Simulation summary

chalcopyrite CuAlSe2 in I-42d, Ir substituting for Al, 1 in 10 | r2SCAN | net spin moment of the cell: 2 μB | largest spin moment on one atom: 1.085 μB